Simulation summary

compound	symmetry	system	method	remark	result
rhombohedral ClCu3S3Te	R3m, no. 160	(10-10) biaxial strain, ε = -1.6%	LAK	doubtful	hole effective mass m_h* harmonically averaged over directions 0.872 m_0
CdInAlO4	Imma	-	DFT-PBE	doubtful	hole effective mass m_h* harmonically averaged over directions 1.442 m_0
GaSe	-	isolated sheet, biaxial in-plane strain ε = +2.4%	DFT-r2SCAN	-	calculated band gap 1.88 eV
rhombohedral S4SiZr	R-3m, no. 166	-	DFT-r2SCAN	-	formation energy per atom -0.60 eV/atom
Hg3S2Se	Cm	-	revPBE	-	formation energy per atom -0.33 eV/atom
LiIn3	Pm-3m	-	DFT-PBE	-	bulk modulus B_0 33 GPa
monoclinic C6HfTa5	C2/m, no. 12	-	DFT-PBE	-	atomic volume 11.4 A^3/atom
rhombohedral ordered PbS0.5Se0.5	R-3m, no. 166	(0001) biaxial strain, ε = +1%	PW91	-	atomic volume 28.6 A^3/atom
α-CW2	P-3m1, no. 164	(0001) biaxial strain, ε = +0.8%	DFT-PBEsol	-	relative change in the (0001) interplanar spacing -0.776 %
NiAu	P-6m2	-	MACE-MPA-0 (machine-learned potential)	-	formation energy per atom 0.21 eV/atom
orthorhombic CoF6RbZn	Imma, no. 74	-	PBE+U	-	lattice constant a 7.238 angstrom; unit-cell parameter b 7.486 angstrom; cell length c 10.48 angstrom
Mg2SnGeN4	Pc	+2% biaxial strain in the (001) plane	DFT-PBE	-	calculated band gap 1.76 eV
monoclinic Ag7InO4	P2/m, no. 10	-	DFT-PBE	doubtful: the gap is so narrow that the bands may be inverted	hole effective mass m_h* harmonically averaged over directions 0.651 m_0
orthorhombic PdPtSi2	Pmc21, no. 26	+1.5% [010] uniaxial strain, lateral dimensions fixed	LAK	-	electronic density of states near the Fermi level (within about 0.2 eV) 0.241 states/eV per atom
MoSnS2Te2	Imm2	-	SevenNet-l3i5 (machine-learned potential)	-	formation energy per atom -0.37 eV/atom
HfTi3Si3Ge	Pm	-	PET-OMAD-S (machine-learned potential)	-	wavenumber of the lowest-lying optical phonon at the Brillouin zone centre (negative if imaginary) 120.6 1/cm
MnRu3	P2/m	on the lattice of MnFe3	DFT-PBE	-	mean nearest-neighbour distance 2.379 angstrom; ⟨d⟩ from the Ru site to its 8 NNs 2.474 angstrom
rhombohedral Ag8MnO6	R-3, no. 148	-	PBE+U	-	total magnetic moment per atom 0.15 Bohr magnetons per atom
rhombohedral I3P	R-3, no. 148	-	r2SCAN+D3(BJ)	-	atomic volume 39.6 A^3/atom
monoclinic BaCO3	C2/m, no. 12	-	DFT-PBEsol	-	calculated minimum direct band gap 4.258 eV
PbSnSSe	Amm2	-	PET-OMat-S (machine-learned potential)	-	atomic volume 27.8 A^3/atom
Fe4GeSi3	R3	-	WC	doubtful: the gap is so narrow that the bands may be crossed or inverted	calculated minimum direct band gap 0.149 eV
trigonal BeTe4Zn3	P3m1, no. 156	sheared by +1.8% between the [1-100] and [0001] axes	PET-OMat-S (machine-learned potential)	-	wavenumber of the lowest-lying optical phonon at the Brillouin zone centre (negative if imaginary) 34.13 1/cm
orthorhombic Nb2O8ScV	C222, no. 21	cell parameters taken from ScAlNb2O8	DFT-HSE06	-	largest local magnetic moment (spin contribution) 1.791 Bohr magnetons